Relaxed structures from a DFT study of interstitial O near the interface of amorphous ZrO2 on amorphous Al2O3

They can include metastable forms and reference structures, such as a clean host or a free molecule. Learned potentials proposed many of the starting structures, and made any amorphous part.

A periodic cell (Al52O159Zr40, charge +2), relaxed in r2SCAN:
251
Lattice="11 0 0 0 11 0 0 0 23.5601" pbc="T T T"
Al 1.37 1.771 0.002
Al 7.71 5.718 -0.002
O 0.694 4.591 0.102
Zr 10.95 6.652 0.093
Al 3.242 7.243 0.081
Zr 4.645 2.304 0.434
O 9.613 3.108 0.52
O 2.261 0.329 0.622
O 3.67 5.525 0.557
O 7.074 7.263 0.581
Zr 1.161 9.62 0.568
Zr 8.188 1.778 1.022
O 10.101 8.373 0.981
Zr 8.001 8.99 1.049
Zr 4.486 10.038 1.068
O 1.623 7.634 1.251
O 4.363 7.846 1.43
O 7.42 4.99 1.622
O 8.683 10.97 1.593
O 0.862 2.075 1.71
O 6.334 9.924 1.758
Zr 5.315 5.872 1.886
O 4.401 1.131 2.021
O 5.016 3.719 1.988
O 10.23 5.971 2.056
Zr 10.984 3.936 2.162
O 0.672 9.914 2.507
O 3.216 9.926 2.638
O 7.024 1.671 2.697
Zr 2.076 0.718 2.836
Zr 10.593 8.074 3.047
O 1.59 4.396 3.1
O 8.463 8.902 3.105
Zr 2.931 7.974 3.263
Zr 8.219 5.344 3.441
O 3.894 6.189 3.368
O 6.581 6.704 3.409
Zr 5.209 2.435 3.612
O 9.47 3.644 3.557
Zr 7.467 10.773 3.562
O 1.212 7.113 3.91
O 9.116 0.784 4.24
O 3.333 1.637 4.158
O 6.919 3.927 4.259
O 9.357 6.945 4.39
O 6.018 9.54 4.447
O 1.004 0.823 4.535
Zr 2.65 5.044 4.641
O 4.398 3.962 4.688
Zr 7.421 7.945 4.886
O 10.833 8.969 4.986
Zr 8.366 2.529 5.061
O 3.394 8.456 5.143
O 6.51 1.43 5.183
Zr 10.442 10.854 5.532
O 8.397 9.748 5.598
O 1.828 3.423 5.66
O 7.483 5.983 5.722
Zr 2.384 1.448 6.045
Zr 5.773 4.791 6.018
Zr 10.839 7.153 6.07
O 1.534 5.941 6.171
Zr 4.765 9.456 6.165
O 4.188 0.426 6.294
O 10.058 2.029 6.316
O 10.126 5.17 6.298
O 4.097 5.941 6.449
O 6.5 8.321 6.678
O 7.669 3.459 6.752
O 1.346 10.868 6.801
O 4.831 3.253 7.196
Zr 0.684 4.114 7.191
Zr 5.785 1.429 7.427
O 1.051 8.103 7.452
Zr 8.447 5.243 7.566
O 9.323 7.346 7.645
Zr 7.829 9.702 7.582
O 9.948 10.458 7.561
O 7.81 0.814 7.665
Zr 2.802 6.924 7.709
O 1.567 2.338 7.926
O 5.843 10.371 7.945
O 6.369 5.319 8.006
O 3.74 8.755 7.971
Zr 9.571 1.621 8.277
O 9.975 3.75 8.456
O 1.509 5.418 8.538
Zr 0.777 9.89 8.459
O 3.978 0.999 8.879
Zr 5.058 4.2 9.05
O 6.174 2.43 9.237
O 4.053 6.094 9.446
O 0.031 0.735 9.53
O 8.442 9.316 9.505
Zr 4.332 10.039 9.541
O 8.575 5.598 9.596
Zr 2.257 1.777 9.795
O 3.19 3.669 9.797
Zr 9.462 7.445 9.908
O 2.214 10.419 9.865
O 2.117 7.434 10.127
O 5.862 8.495 10.139
O 0.071 8.711 10.07
O 8.953 2.158 10.156
Zr 2.063 5.345 10.491
O 0.813 3.69 10.636
Zr 9.61 4.054 10.636
O 5.824 10.94 10.729
Zr 5.651 1.886 11.134
O 5.577 4.067 11.093
O 10.676 6.055 11.081
Zr 4.654 7.205 11.077
Zr 7.327 9.635 11.204
O 3.726 1.623 11.449
O 3.697 8.982 11.392
Zr 10.204 0.867 11.48
O 8.496 7.856 11.61
Zr 1.575 8.956 11.579
O 1.311 1.435 11.773
O 8.229 0.35 11.952
O 3.238 6.023 12.138
O 8.266 4.433 12.168
O 6.251 6.528 12.219
O 10.204 2.742 12.3
Al 6.55 4.779 12.318
O 10.978 10.105 12.281
Al 0.917 3.17 12.372
Al 2.773 1.218 12.914
Al 10.796 6.277 12.865
O 6.498 2.123 12.959
O 1.143 7.469 13.014
Al 7.612 7.34 13.135
O 0.765 4.806 13.171
O 6.981 9.081 13.164
O 2.154 10.449 13.38
Al 8.134 1.33 13.539
O 2.262 2.897 13.547
O 9.14 6.297 13.688
O 4.294 0.614 13.787
O 9.853 0.732 13.841
Al 2.748 6.608 13.783
Al 0.359 10.664 14.046
O 6.641 4.591 14.077
O 3.581 8.179 14.134
Al 8.433 4.528 14.159
Al 5.646 1.509 14.411
Al 3.621 10.002 14.424
O 8.664 2.798 14.483
O 4.404 5.825 14.611
O 7.05 0.44 14.726
Al 1.569 4.081 14.833
Al 6.872 9.665 14.839
O 6.798 7.289 14.897
O 0.894 1.175 15.068
Al 10.259 2.105 15.073
O 1.985 5.825 15.234
Al 4.933 7.499 15.161
Al 5.403 4.572 15.316
O 10.841 9.593 15.338
O 10.858 3.823 15.437
O 5.204 9.466 15.442
O 5.227 2.762 15.596
O 8.248 9.134 15.815
O 3.119 10.818 15.936
O 8.451 5.176 15.97
Al 8.221 7.264 16.082
Al 2.216 1.335 16.224
O 2.406 3.186 16.173
O 10.005 7.042 16.36
O 9.671 1.18 16.472
Al 9.348 10.38 16.495
Al 10.265 5.153 16.589
Al 0.092 8.412 16.627
O 4.311 7.275 16.817
Al 2.311 6.222 16.977
O 5.863 4.837 17.063
Al 4.362 10.293 17.172
O 1.654 7.885 17.309
Al 5.523 2.364 17.371
O 5.361 0.68 17.549
Al 7.656 4.606 17.497
O 0.75 5.444 17.506
O 7.273 2.797 17.552
Al 8.543 1.607 17.718
O 7.34 7.082 17.651
O 10.398 9.671 17.746
O 8.06 10.925 17.793
O 2.518 1.537 17.936
Al 2.542 3.373 17.971
Al 5.6 7.563 17.971
O 9.601 4.288 18.088
O 3.208 5.143 18.088
O 5.521 9.28 18.157
O 2.976 10.076 18.364
O 4.424 3.131 18.621
Al 4.92 4.935 18.643
Al 2.164 8.648 18.829
Al 6.855 10.21 18.829
O 1.167 3.499 19.149
Al 0.143 4.981 19.169
O 9.203 1.955 19.3
O 7.61 5.02 19.253
Al 10.747 10.376 19.317
Al 2.718 0.51 19.445
O 5.309 6.55 19.358
Al 7.958 6.885 19.425
O 9.702 6.751 19.475
O 0.88 0.619 19.74
O 7.6 8.783 19.662
Al 8.827 3.745 19.761
O 0.685 8.951 19.766
O 1.122 6.202 20.102
O 3.052 7.946 20.153
O 6.746 0.354 20.261
Al 0.993 2.28 20.422
Al 10.955 7.476 20.377
O 2.746 1.998 20.521
O 5.353 4.417 20.478
O 9.501 10.603 20.538
Al 8.356 1.102 20.63
Al 3.966 3.222 20.622
O 10.244 4.201 20.738
O 3.802 10.653 20.704
Al 2.672 6.355 20.975
O 7.88 2.889 21.064
Al 5.667 6.07 21.199
O 7.236 6.912 21.174
O 2.974 4.585 21.358
Al 7.157 8.659 21.363
Al 3.934 8.928 21.391
Al 5.312 0.293 21.465
O 5.093 2.234 21.619
Al 6.423 3.445 21.811
O 5.631 9.383 21.764
O 4.297 6.989 21.948
O 10.66 8.063 22.024
Al 9.891 9.731 22.04
O 0.436 2.391 22.144
O 8.585 0.93 22.495
Al 10.315 3.867 22.556
O 6.368 5.04 22.619
O 1.869 6.503 22.606
O 8.293 9.253 22.564
O 7.315 0.657 22.921
O 9.364 5.511 22.945
O 10.996 10.667 22.967
Al 2.459 4.668 23.111
O 3.093 9.02 23.056
O 4.884 0.395 23.212
O 6.637 2.726 23.536
O 2.788 2.92 23.463

A periodic cell (Al52O159Zr40, charge -1, net moment 1 μB), relaxed in r2SCAN:
251
Lattice="11 0 0 0 11 0 0 0 23.5601" pbc="T T T"
O 0.725 4.506 0.12
Zr 0.006 6.539 0.208
Zr 1.218 9.482 0.29
Zr 4.606 2.147 0.395
O 2.379 0.169 0.458
O 9.63 3.049 0.539
O 3.87 5.341 0.493
Zr 8.124 1.755 0.825
O 6.968 7.006 0.766
O 9.756 8.037 1.045
Zr 7.858 8.957 0.992
Zr 4.619 9.88 0.986
O 8.593 10.881 1.314
O 1.317 7.646 1.447
O 4.313 7.668 1.466
O 0.901 1.901 1.622
O 7.471 4.829 1.596
Zr 5.399 5.686 1.93
O 4.37 0.969 1.966
O 5 3.57 2.008
O 6.281 9.902 2.01
O 10.198 5.671 2.093
Zr 0.031 3.744 2.173
O 0.583 9.964 2.221
O 3.188 9.744 2.533
O 7.014 1.576 2.613
Zr 2.103 0.554 2.709
Zr 10.601 8.215 2.908
O 1.682 4.284 3.036
O 8.46 8.958 3.119
Zr 2.957 7.846 3.234
Zr 8.385 5.306 3.361
O 3.943 6.063 3.394
O 6.677 6.602 3.427
Zr 5.237 2.287 3.569
Zr 7.44 10.738 3.583
O 9.574 3.576 3.653
O 1.166 7.08 3.929
O 3.338 1.529 4.089
O 9.139 0.742 4.197
O 7.007 3.891 4.226
O 9.433 6.962 4.32
O 1.039 0.694 4.455
O 6.048 9.507 4.525
Zr 2.763 4.829 4.598
O 4.49 3.8 4.733
Zr 7.49 7.895 4.876
O 10.921 9.038 4.858
Zr 8.387 2.49 5.048
O 6.549 1.371 5.147
O 3.424 8.367 5.111
Zr 10.43 10.845 5.529
O 1.786 3.313 5.624
O 7.587 5.965 5.746
O 8.452 9.675 5.651
Zr 0.133 7.134 5.762
Zr 2.389 1.355 5.965
Zr 5.91 4.704 6.003
O 1.721 5.836 6.089
Zr 4.797 9.386 6.168
O 4.214 0.369 6.281
O 10.091 1.976 6.305
O 10.248 5.383 6.431
O 4.237 5.864 6.462
O 7.777 3.482 6.731
O 6.498 8.24 6.664
O 1.352 10.831 6.788
O 4.931 3.197 7.199
Zr 0.734 4.102 7.204
O 1.064 8.012 7.373
Zr 5.803 1.338 7.47
O 7.82 0.759 7.65
Zr 8.499 5.321 7.596
Zr 7.879 9.528 7.633
O 9.97 10.412 7.569
Zr 2.914 6.84 7.66
O 1.603 2.327 7.922
O 8.979 7.543 7.875
O 6.442 5.263 8.009
O 3.731 8.7 7.968
O 5.856 10.282 7.965
Zr 9.555 1.594 8.266
O 10.023 3.749 8.429
Zr 0.763 9.804 8.431
O 1.586 5.41 8.513
O 3.973 0.958 8.858
Zr 5.108 4.164 9.036
O 6.175 2.358 9.269
O 4.111 6.032 9.424
O 0.019 0.726 9.521
Zr 4.314 10.024 9.54
O 8.606 5.595 9.623
O 8.464 9.508 9.637
Zr 2.257 1.745 9.775
O 3.223 3.624 9.788
O 2.193 10.393 9.832
Zr 9.419 7.512 9.961
O 0.078 8.695 10.045
O 8.949 2.184 10.124
O 5.817 8.494 10.16
O 2.3 7.401 10.276
Zr 2.142 5.336 10.486
Zr 9.623 4.077 10.627
O 0.819 3.744 10.654
O 5.766 10.951 10.738
O 5.621 4.051 11.083
O 10.647 6.096 11.106
Zr 4.505 7.262 11.072
Zr 5.653 1.894 11.193
Zr 7.265 9.678 11.238
Zr 10.16 0.859 11.459
O 3.719 1.607 11.465
O 3.689 9.095 11.468
O 8.406 7.886 11.637
Zr 1.565 8.955 11.567
O 1.285 1.449 11.752
O 8.152 0.44 11.967
O 8.264 4.474 12.162
O 3.254 5.921 12.211
O 6.171 6.583 12.225
O 10.175 2.733 12.274
Al 6.547 4.853 12.287
O 10.923 10.112 12.294
Al 0.878 3.184 12.37
Al 2.734 1.244 12.916
Al 10.778 6.299 12.875
O 6.431 2.159 13.036
O 1.145 7.471 13.028
O 0.663 4.791 13.23
Al 7.535 7.381 13.162
O 6.963 9.138 13.219
O 2.098 10.489 13.382
O 2.214 2.917 13.542
Al 8.088 1.391 13.559
O 9.113 6.351 13.7
Al 2.758 6.611 13.814
O 4.21 0.682 13.888
O 9.793 0.766 13.868
O 6.644 4.701 14.051
Al 0.296 10.698 14.051
Al 8.422 4.6 14.153
O 3.531 8.216 14.161
Al 3.541 10.03 14.436
Al 5.589 1.549 14.517
O 8.65 2.869 14.48
O 4.38 5.926 14.682
O 7.03 0.503 14.768
Al 1.514 4.094 14.844
O 6.766 7.341 14.943
Al 6.845 9.74 14.877
O 0.834 1.216 15.076
Al 10.209 2.142 15.112
Al 4.899 7.591 15.209
Al 5.431 4.702 15.309
O 1.941 5.841 15.256
O 5.164 9.525 15.434
O 10.793 9.663 15.387
O 5.211 2.939 15.547
O 10.825 3.854 15.524
O 8.208 9.201 15.86
O 8.415 5.248 15.987
O 2.968 10.728 15.967
Al 8.192 7.336 16.115
Al 2.176 1.323 16.214
O 2.377 3.19 16.159
O 9.971 7.115 16.38
O 9.591 1.242 16.515
Al 10.221 5.219 16.623
Al 9.29 10.444 16.567
Al 0.046 8.487 16.669
O 4.34 7.436 16.884
Al 2.216 6.274 16.994
O 5.204 0.823 17.138
O 5.854 4.949 17.075
Al 4.346 10.316 17.142
Al 5.47 2.481 17.294
O 1.623 7.964 17.324
Al 7.635 4.714 17.548
O 7.214 2.888 17.561
O 0.671 5.582 17.568
O 7.382 7.189 17.72
Al 8.458 1.67 17.772
O 10.339 9.712 17.813
O 2.417 1.546 17.921
O 8.005 10.98 17.863
Al 2.492 3.388 17.951
Al 5.64 7.685 18.028
O 9.533 4.424 18.121
O 3.153 5.204 18.057
O 5.601 9.43 18.17
O 3.014 10.102 18.43
O 4.354 3.179 18.545
Al 4.857 5.013 18.609
Al 2.117 8.698 18.861
Al 6.951 10.186 19.022
O 1.095 3.596 19.083
Al 0.098 5.12 19.245
O 9.121 2.095 19.321
O 7.596 5.153 19.311
O 5.305 6.601 19.349
Al 2.584 0.555 19.444
Al 10.646 10.399 19.419
Al 8.029 6.998 19.535
O 0.774 0.684 19.715
O 9.768 6.817 19.702
Al 8.788 3.858 19.793
O 7.716 8.816 19.809
O 0.658 9.014 19.844
O 6.675 0.55 20.211
O 2.999 7.934 20.157
O 1.105 6.244 20.258
O 2.651 2.086 20.417
Al 0.884 2.378 20.354
O 5.298 4.415 20.406
Al 3.907 3.248 20.574
O 9.413 10.817 20.565
Al 8.255 1.304 20.715
O 10.255 4.204 20.743
Al 0.011 7.586 20.651
O 3.537 10.751 20.832
Al 2.684 6.331 21.041
O 7.814 3.054 21.067
Al 5.75 6.033 21.117
O 5.564 9.481 21.115
O 7.254 6.948 21.246
Al 5.201 0.323 21.331
Al 3.881 8.987 21.286
O 2.94 4.553 21.359
O 4.982 2.222 21.576
Al 7.084 8.679 21.57
Al 6.334 3.413 21.839
O 4.364 6.906 21.85
O 0.41 2.403 22.09
Al 9.508 10.625 22.326
O 0.122 8.089 22.359
O 8.457 1.023 22.48
Al 10.328 3.835 22.571
O 6.37 5.015 22.559
O 8.456 9.257 22.559
O 2.036 6.402 22.778
O 9.382 5.456 22.938
O 3.182 8.861 23.003
O 0.088 10.932 23.012
O 5.156 0.259 23.133
Al 2.501 4.552 23.138
O 6.127 8.704 23.29
Al 1.274 1.518 23.435
O 2.757 2.776 23.419
O 6.538 2.638 23.491
Al 7.722 5.595 23.525
Al 3.587 7.067 23.487

A periodic cell (Al52O159Zr40, charge -1, net moment 1 μB), relaxed in r2SCAN:
251
Lattice="11 0 0 0 11 0 0 0 23.5601" pbc="T T T"
O 0.749 4.502 0.132
Zr 0.032 6.532 0.226
Zr 1.25 9.486 0.266
Zr 4.629 2.142 0.386
O 2.422 0.166 0.472
O 9.646 3.041 0.538
O 3.902 5.341 0.498
O 6.984 7.009 0.744
Zr 8.149 1.746 0.808
Zr 7.892 8.958 0.982
Zr 4.668 9.885 1.004
O 8.807 10.841 0.956
O 9.759 7.994 1.072
O 1.335 7.659 1.452
O 4.345 7.672 1.477
O 0.93 1.892 1.622
O 7.487 4.835 1.576
Zr 5.423 5.684 1.931
O 4.418 0.966 1.969
O 5.029 3.563 2.01
O 6.379 9.989 1.992
O 10.211 5.631 2.094
Zr 0.066 3.727 2.182
O 0.617 9.975 2.221
O 7.092 1.524 2.609
O 3.24 9.743 2.561
Zr 2.138 0.548 2.712
Zr 10.621 8.26 2.912
O 1.704 4.282 3.06
O 8.495 9.026 3.106
Zr 2.974 7.842 3.245
Zr 8.419 5.297 3.332
O 3.963 6.056 3.401
O 6.71 6.601 3.413
Zr 5.275 2.277 3.554
O 9.599 3.566 3.659
Zr 7.403 10.716 3.709
O 1.162 7.111 3.926
O 3.375 1.516 4.093
O 9.154 0.732 4.19
O 7.023 3.874 4.214
O 9.427 6.966 4.308
O 1.068 0.689 4.462
O 6.007 9.429 4.511
Zr 2.803 4.813 4.621
O 4.519 3.768 4.742
Zr 7.492 7.863 4.883
O 10.897 9.039 4.885
Zr 8.406 2.485 5.035
O 6.571 1.328 5.131
O 3.412 8.332 5.141
Zr 10.446 10.86 5.529
O 1.82 3.297 5.642
O 8.398 9.706 5.636
O 7.575 5.952 5.761
Zr 0.133 7.125 5.758
Zr 2.42 1.338 5.976
Zr 5.921 4.665 6.024
O 1.72 5.824 6.079
Zr 4.789 9.351 6.196
O 4.234 0.336 6.283
O 10.093 1.97 6.308
O 10.245 5.375 6.428
O 4.234 5.826 6.456
O 7.779 3.467 6.723
O 6.505 8.221 6.673
O 1.363 10.827 6.798
O 4.934 3.162 7.225
Zr 0.732 4.086 7.199
O 1.064 7.996 7.373
Zr 5.793 1.309 7.532
Zr 8.499 5.307 7.6
Zr 7.877 9.519 7.639
O 9.967 10.399 7.555
O 7.815 0.75 7.683
Zr 2.911 6.817 7.658
O 1.582 2.314 7.935
O 8.975 7.541 7.867
O 6.441 5.22 8.031
O 3.731 8.671 7.982
O 5.855 10.25 7.987
Zr 9.559 1.584 8.277
O 10.016 3.743 8.427
Zr 0.754 9.793 8.431
O 1.588 5.39 8.507
O 3.946 0.926 8.839
Zr 5.11 4.118 9.074
O 6.151 2.314 9.328
O 4.111 6.004 9.433
O -0.001 0.702 9.534
O 8.605 5.591 9.622
O 8.462 9.505 9.64
Zr 4.299 10.01 9.562
Zr 2.248 1.729 9.784
O 3.216 3.603 9.8
O 2.179 10.377 9.841
Zr 9.414 7.506 9.959
O 0.074 8.679 10.041
O 8.956 2.184 10.131
O 5.812 8.484 10.17
O 2.298 7.386 10.271
Zr 2.14 5.327 10.487
Zr 9.625 4.077 10.63
O 0.813 3.738 10.65
O 5.742 10.936 10.75
O 5.612 4.011 11.127
O 10.642 6.09 11.104
Zr 4.497 7.247 11.072
Zr 7.255 9.675 11.237
Zr 5.668 1.864 11.303
Zr 10.13 0.869 11.484
O 3.719 1.575 11.473
O 3.676 9.079 11.476
O 8.402 7.875 11.629
Zr 1.548 8.952 11.567
O 1.276 1.445 11.756
O 8.096 0.474 11.967
O 8.259 4.46 12.159
O 3.249 5.912 12.213
O 6.167 6.577 12.217
O 10.179 2.746 12.288
Al 6.546 4.852 12.295
O 10.892 10.102 12.289
Al 0.883 3.183 12.368
Al 2.727 1.238 12.927
Al 10.777 6.294 12.873
O 1.136 7.468 13.028
O 6.365 2.103 13.162
O 0.676 4.796 13.223
Al 7.537 7.37 13.154
O 6.977 9.127 13.21
O 2.07 10.467 13.361
O 2.215 2.918 13.539
Al 8.032 1.372 13.602
O 9.115 6.344 13.697
Al 2.746 6.601 13.814
O 4.168 0.661 13.927
O 9.774 0.759 13.852
Al 0.274 10.683 14.047
O 6.663 4.734 14.053
Al 8.43 4.592 14.153
O 3.507 8.205 14.162
Al 3.499 10.008 14.421
O 8.636 2.86 14.489
Al 5.536 1.434 14.737
O 4.379 5.94 14.679
O 7.057 0.437 14.813
Al 1.515 4.084 14.842
O 6.765 7.366 14.944
Al 6.858 9.679 14.885
O 0.83 1.208 15.049
Al 10.204 2.138 15.091
Al 4.884 7.597 15.21
Al 5.441 4.727 15.298
O 1.943 5.829 15.264
O 5.152 9.51 15.415
O 10.789 9.669 15.409
O 5.192 3 15.532
O 10.817 3.856 15.507
O 8.227 9.178 15.879
O 8.42 5.257 15.986
O 2.906 10.666 15.965
Al 8.204 7.325 16.119
Al 2.16 1.294 16.207
O 2.352 3.163 16.161
O 9.985 7.109 16.39
O 9.607 1.238 16.503
Al 10.229 5.216 16.623
Al 9.294 10.442 16.574
Al 0.043 8.494 16.699
O 5.172 0.869 16.775
O 4.346 7.455 16.892
Al 2.213 6.268 17.002
O 5.867 4.961 17.073
Al 4.343 10.312 17.077
Al 5.464 2.511 17.248
O 1.624 7.96 17.342
O 7.21 2.874 17.548
Al 7.638 4.708 17.539
O 0.675 5.572 17.578
O 7.385 7.202 17.718
Al 8.479 1.679 17.755
O 10.332 9.721 17.846
O 2.45 1.52 17.912
Al 2.502 3.367 17.945
O 7.998 10.997 17.851
O 3.164 5.187 18.047
Al 5.651 7.719 18.028
O 9.535 4.406 18.108
O 5.62 9.486 18.128
O 3.056 10.1 18.431
O 4.371 3.152 18.523
Al 4.868 5.021 18.601
Al 2.132 8.707 18.867
Al 6.978 10.184 19.019
O 1.108 3.584 19.081
O 9.152 2.084 19.302
Al 0.114 5.112 19.256
O 7.607 5.158 19.294
O 5.312 6.619 19.34
Al 2.59 0.543 19.45
Al 8.043 6.992 19.523
Al 10.631 10.393 19.48
O 0.785 0.676 19.716
O 9.783 6.812 19.706
Al 8.799 3.853 19.774
O 7.726 8.809 19.791
O 0.673 9.011 19.859
O 6.669 0.554 20.177
O 3.007 7.933 20.166
O 1.113 6.236 20.276
O 2.665 2.082 20.407
Al 0.891 2.368 20.354
O 5.286 4.425 20.379
Al 3.913 3.25 20.58
Al 8.271 1.294 20.684
O 10.261 4.191 20.738
Al 0.02 7.584 20.667
O 9.422 10.821 20.651
O 3.549 10.746 20.839
O 7.789 3.053 20.997
Al 5.76 6.032 21.098
Al 2.695 6.331 21.054
O 5.583 9.477 21.104
O 7.264 6.943 21.233
Al 5.217 0.318 21.324
Al 3.902 8.981 21.291
O 2.95 4.552 21.371
O 4.994 2.224 21.578
Al 7.103 8.672 21.556
Al 6.353 3.402 21.834
O 4.383 6.908 21.852
O 0.439 2.413 22.094
O 8.408 1.103 22.436
O 0.155 8.075 22.38
O 6.387 5.01 22.533
O 8.478 9.204 22.529
Al 9.443 10.677 22.51
Al 10.351 3.834 22.573
O 2.065 6.399 22.796
O 9.406 5.452 22.935
O 3.212 8.863 23.011
O 0.142 10.942 22.985
O 5.175 0.255 23.127
Al 2.523 4.551 23.149
O 6.138 8.722 23.306
Al 1.296 1.503 23.43
O 2.782 2.775 23.425
O 6.555 2.652 23.496
Al 7.737 5.6 23.498
Al 3.619 7.07 23.494
